In4Te2SeS, atomically thin sheet; DFT-HSE06; IP 6.11 eV